DFT (r2SCAN) run on rock-salt NTi finished: near-Fermi-level density of states (DOS, window half-width ≈ 0.4 eV) = 0.412 states/eV per atom
DFT (PBEsol) run on H4HfTi (P4/nmm), 2 + 2 superlattice finished: near-Fermi-level density of states (DOS, window half-width ≈ 0.4 eV) = 0.296 states/eV per atom
SCAN run on Co2Ge2NiPtSi2 (Pmm2), 1 + 1 superlattice finished: largest on-site spin moment = 0.642 μB
DFT (PBE) run on InN3Y2 (Immm) finished: heat of formation = -1.04 eV atom⁻¹